Calculated properties

HSE06 predicts that Cr-substituted polar orthorhombic ZrO2 with Cr on 18.8% of cation sites and 4.69% of the O sites vacant to compensate it (σ = 0, Zr26Cr6O61 SQS (one configuration), monodomain, direction 1 = longest axis, direction 3 = +P defined from the fluorite structure) (remark: not checked against measurements; the polar phase is strongly distorted) has an elastic stiffness C11 of 234 GPa, an elastic stiffness C22 of 357 GPa, an elastic stiffness C33 of 329 GPa, an elastic stiffness C23 of 110 GPa, an elastic stiffness C13 of 59 GPa and an elastic stiffness C12 of 100 GPa.

PBEsol predicts that wz-GaN with a cation-site Lu concentration of 16.7% ((0001) film, biaxial strain ε = +1%, one Ga40Lu8N48 quasirandom cell, no domain walls) (remark: not checked against measurements) has an elastic stiffness C11 of 275 GPa, an elastic stiffness C12 of 118 GPa, an elastic stiffness C13 of 106 GPa, an elastic stiffness C33 of 262 GPa and an elastic stiffness C44 of 79 GPa.

r2SCAN+rVV10 predicts that wz-GaN with a cation-site B concentration of 16.7% ((0001) film, biaxial strain ε = +1%, one Ga40B8N48 quasirandom cell, no domain walls) (remark: not checked against measurements; linear only in small strains) has an elastic stiffness C11 of 377 GPa, an elastic stiffness C12 of 127 GPa, an elastic stiffness C13 of 125 GPa, an elastic stiffness C33 of 296 GPa and an elastic stiffness C44 of 110 GPa.

r²SCAN predicts that Ga-substituted polar orthorhombic Hf0.5Zr0.5O2 with Ga on 6.25% of cation sites and 1.56% of the O sites vacant to compensate it (coherently strained (001) film, +2% biaxial, disorder represented by one Hf15Zr15Ga2O63 quasirandom cell, single ferroelectric domain, 1-axis long, 3-axis parallel to the fluorite-referenced polarization) (remark: not checked against measurements) has an elastic stiffness C11 of 179 GPa, an elastic stiffness C22 of 346 GPa, an elastic stiffness C33 of 353 GPa, an elastic stiffness C23 of 110 GPa, an elastic stiffness C13 of 53 GPa and an elastic stiffness C12 of 48 GPa.

LDA gives ZrO2 (polar orthorhombic, No. 29) doped with Mg and Mo on 3.12% and 3.12% of the cation sites respectively (σ = 0, Zr30MgMoO64 SQS (one configuration), monodomain, direction 1 = longest axis, direction 3 = +P defined from the fluorite structure) (remark: not checked against measurements) an elastic stiffness C11 of 379 GPa, an elastic stiffness C22 of 379 GPa, an elastic stiffness C33 of 363 GPa, an elastic stiffness C23 of 127 GPa, an elastic stiffness C13 of 118 GPa and an elastic stiffness C12 of 154 GPa.

HSE06 predicts that wurtzite Al0.75Sc0.25N with Ca on 4.17% of the cation sites and O on 4.17% of the anion sites (stress-free, one quasi-random Al34Sc12Ca2N46O2 cell, single domain) (remark: not checked against measurements) has an elastic stiffness C11 of 314 GPa, an elastic stiffness C12 of 144 GPa, an elastic stiffness C13 of 126 GPa, an elastic stiffness C33 of 233 GPa and an elastic stiffness C44 of 102 GPa.

r2SCAN+rVV10 predicts that wz-AlN with a cation-site Dy concentration of 25% (fully relaxed, single Al36Dy12N48 SQS, single domain) (remark: not checked against measurements) has an elastic stiffness C11 of 287 GPa, an elastic stiffness C12 of 133 GPa, an elastic stiffness C13 of 119 GPa, an elastic stiffness C33 of 268 GPa and an elastic stiffness C44 of 85 GPa.

LDA gives wurtzite AlN with La on 33.3% of the cation sites ((0001) film at -3% biaxial strain, one quasi-random Al32La16N48 cell, single domain) (remark: not checked against measurements) an elastic stiffness C11 of 222 GPa, an elastic stiffness C12 of 136 GPa, an elastic stiffness C13 of 108 GPa, an elastic stiffness C33 of 255 GPa and an elastic stiffness C44 of 38 GPa.

r²SCAN gives Hf0.5Zr0.5O2 (polar orthorhombic, No. 29) doped with Al and Ta on 6.25% and 6.25% of the cation sites respectively (σ = 0, Hf14Zr14Al2Ta2O64 SQS (one configuration), monodomain, direction 1 = longest axis, direction 3 = +P defined from the fluorite structure) (remark: not checked against measurements) an elastic stiffness C11 of 298 GPa, an elastic stiffness C22 of 389 GPa, an elastic stiffness C33 of 390 GPa, an elastic stiffness C23 of 128 GPa, an elastic stiffness C13 of 81 GPa and an elastic stiffness C12 of 113 GPa.

r²SCAN predicts that indium- and lanthanum-codoped wurtzite AlN, with 12.5% and 12.5% of cation sites occupied, respectively (fully relaxed, single Al36In6La6N48 SQS, single domain) (remark: not checked against measurements) has an elastic stiffness C11 of 289 GPa, an elastic stiffness C12 of 125 GPa, an elastic stiffness C13 of 104 GPa, an elastic stiffness C33 of 290 GPa and an elastic stiffness C44 of 81 GPa.

PBEsol predicts that polar orthorhombic (Pca21) HfO2 with Ca on 6.25% of the cation sites and compensating vacancies on 3.12% of the O sites ((001) film at 0% biaxial strain, one quasi-random Hf30Ca2O62 cell, single domain, axis 1 the long one and 3 along the polarization as counted from fluorite) (remark: not checked against measurements) has an elastic stiffness C11 of 355 GPa, an elastic stiffness C22 of 363 GPa, an elastic stiffness C33 of 368 GPa, an elastic stiffness C23 of 125 GPa, an elastic stiffness C13 of 116 GPa and an elastic stiffness C12 of 143 GPa.

r2SCAN+rVV10 gives magnesium- and titanium-codoped wurtzite GaN, with 16.7% and 16.7% of cation sites occupied, respectively ((0001) film, biaxial strain ε = 0%, one Ga32Mg8Ti8N48 quasirandom cell, no domain walls) (remark: not checked against measurements) an elastic stiffness C11 of 304 GPa, an elastic stiffness C12 of 133 GPa, an elastic stiffness C13 of 111 GPa, an elastic stiffness C33 of 291 GPa and an elastic stiffness C44 of 81 GPa.

LDA predicts that wurtzite-structure AlN with 6.25% cation-site occupancy by silicon and 2.08% charge-compensating metal-site vacancies ((0001) film, biaxial strain ε = -3%, one Al44Si3N48 quasirandom cell, no domain walls) (remark: not checked against measurements) has an elastic stiffness C11 of 439 GPa, an elastic stiffness C12 of 184 GPa, an elastic stiffness C13 of 114 GPa, an elastic stiffness C33 of 447 GPa and an elastic stiffness C44 of 98 GPa.

PBEsol predicts that ZrO2 (polar orthorhombic, No. 29) doped with Ca and W on 6.25% and 6.25% of the cation sites respectively (σ = 0, Zr28Ca2W2O64 SQS (one configuration), monodomain, direction 1 = longest axis, direction 3 = +P defined from the fluorite structure) (remark: not checked against measurements) has an elastic stiffness C11 of 326 GPa, an elastic stiffness C22 of 351 GPa, an elastic stiffness C33 of 342 GPa, an elastic stiffness C23 of 118 GPa, an elastic stiffness C13 of 101 GPa and an elastic stiffness C12 of 128 GPa.

HSE06 predicts that Se-doped wurtzite ZnO (8.33% anion substitution) (σ = 0, Zn48O44Se4 supercell, monodomain) (remark: not checked against measurements) has an elastic stiffness C11 of 192 GPa, an elastic stiffness C12 of 107 GPa, an elastic stiffness C13 of 95 GPa, an elastic stiffness C33 of 211 GPa and an elastic stiffness C44 of 40 GPa.

r2SCAN+rVV10 predicts that Y-substituted polar orthorhombic Hf0.5Zr0.5O2 with Y on 12.5% of cation sites and 3.12% of the O sites vacant to compensate it (coherently strained (001) film, 0% biaxial, disorder represented by one Hf14Zr14Y4O62 quasirandom cell, single ferroelectric domain, 1-axis long, 3-axis parallel to the fluorite-referenced polarization) (remark: not checked against measurements) has an elastic stiffness C11 of 339 GPa, an elastic stiffness C22 of 381 GPa, an elastic stiffness C33 of 386 GPa, an elastic stiffness C23 of 133 GPa, an elastic stiffness C13 of 117 GPa and an elastic stiffness C12 of 146 GPa.